First-principles data

| crystal | case | functional | remark | result |
|---|---|---|---|---|
| gaseous BeBr2 | name: beryllium dibromide | ωB97M-V//ωB97X-D3(BJ) | - | Br 4p share of the orbital emptied by vertical ionization 100 %; root-mean-square radius of the orbital emptied by vertical ionization 2.3 Å |
| gaseous GaBr3(NCMe) | name: (acetonitrile)tribromogallium | ωB97M-V//ωB97X-D3(BJ) | - | Br 4p share of the orbital emptied by vertical ionization 100 %; root-mean-square radius of the orbital emptied by vertical ionization 2.6 Å |
| gaseous LuBr3 | name: lutetium tribromide | ωB97M-V//ωB97X-D3(BJ) | - | Br 4p share of the orbital emptied by vertical ionization 99 %; root-mean-square radius of the orbital emptied by vertical ionization 2.8 Å |
| gaseous SnBr2I | name: dibromoiodotin | ωB97M-V//ωB97X-D3(BJ) | - | Br 4p share of the orbital emptied by vertical ionization 29 %; Sn 5p share of the orbital emptied by vertical ionization 24 %; Sn 5s share of the orbital emptied by vertical ionization 23 %; I 5p share of the orbital emptied by vertical ionization 21 %; root-mean-square radius of the orbital emptied by vertical ionization 2.4 Å |
| gaseous SeBr4 | name: selenium tetrabromide | ωB97M-V//ωB97X-D3(BJ) | - | Br 4p share of the orbital emptied by vertical ionization 88 %; Se 4s share of the orbital emptied by vertical ionization 6 %; Se 4p share of the orbital emptied by vertical ionization 4 %; root-mean-square radius of the orbital emptied by vertical ionization 2.7 Å |
| gaseous InF2Br | name: bromodifluoroindium | ωB97M-V//ωB97X-D3(BJ) | - | Br 4p share of the orbital emptied by vertical ionization 95 %; root-mean-square radius of the orbital emptied by vertical ionization 1.4 Å |
| gaseous CH2Br2 | name: dibromomethane | ωB97M-V//ωB97X-D3(BJ) | - | Br 4p share of the orbital emptied by vertical ionization 100 %; root-mean-square radius of the orbital emptied by vertical ionization 2.0 Å |
| gaseous SiBr(OMe)3 | name: bromotrimethoxysilane | ωB97M-V//ωB97X-D3(BJ) | - | Br 4p share of the orbital emptied by vertical ionization 65 %; O 2p share of the orbital emptied by vertical ionization 27 %; H 1s share of the orbital emptied by vertical ionization 4 %; root-mean-square radius of the orbital emptied by vertical ionization 2.0 Å |
| gaseous TaCl4Br | name: bromotetrachlorotantalum | ωB97M-V//ωB97X-D3(BJ) | - | Br 4p share of the orbital emptied by vertical ionization 70 %; Cl 3p share of the orbital emptied by vertical ionization 30 %; root-mean-square radius of the orbital emptied by vertical ionization 2.1 Å |
| gaseous Ru(allyl)Br(CO)3 | name: (allyl)bromotricarbonylruthenium | ωB97M-V//ωB97X-D3(BJ) | - | Br 4p share of the orbital emptied by vertical ionization 78 %; Ru 4d share of the orbital emptied by vertical ionization 10 %; C 2p share of the orbital emptied by vertical ionization 8 %; root-mean-square radius of the orbital emptied by vertical ionization 1.8 Å |
| gaseous IrO2Br | name: bromodioxoiridium | ωB97M-V//ωB97X-D3(BJ) | - | Br 4p share of the orbital emptied by vertical ionization 57 %; Ir 5d share of the orbital emptied by vertical ionization 31 %; O 2p share of the orbital emptied by vertical ionization 12 %; root-mean-square radius of the orbital emptied by vertical ionization 1.8 Å |
| gaseous CCl3Br | name: bromotrichloromethane | ωB97M-V//ωB97X-D3(BJ) | - | Br 4p share of the orbital emptied by vertical ionization 74 %; Cl 3p share of the orbital emptied by vertical ionization 26 %; root-mean-square radius of the orbital emptied by vertical ionization 1.8 Å |
| gaseous TeBr4 | name: tellurium tetrabromide | ωB97M-V//ωB97X-D3(BJ) | - | Br 4p share of the orbital emptied by vertical ionization 82 %; Te 5p share of the orbital emptied by vertical ionization 8 %; Te 5s share of the orbital emptied by vertical ionization 8 %; root-mean-square radius of the orbital emptied by vertical ionization 2.7 Å |
| gaseous BrCl | name: bromine monochloride | ωB97M-V//ωB97X-D3(BJ) | - | Br 4p share of the orbital emptied by vertical ionization 64 %; Cl 3p share of the orbital emptied by vertical ionization 36 %; root-mean-square radius of the orbital emptied by vertical ionization 1.6 Å |
| gaseous COBr2 | name: carbonyl bromide | ωB97M-V//ωB97X-D3(BJ) | - | Br 4p share of the orbital emptied by vertical ionization 95 %; O 2p share of the orbital emptied by vertical ionization 4 %; root-mean-square radius of the orbital emptied by vertical ionization 2.0 Å |
| gaseous PtOBr2 | name: dibromooxoplatinum | ωB97M-V//ωB97X-D3(BJ) | a ground state's spin is unsure; spin-contaminated; lacks the spin-orbit correction | Br 4p share of the orbital emptied by vertical ionization 64 %; Pt 5d share of the orbital emptied by vertical ionization 27 %; O 2p share of the orbital emptied by vertical ionization 8 %; root-mean-square radius of the orbital emptied by vertical ionization 2.2 Å |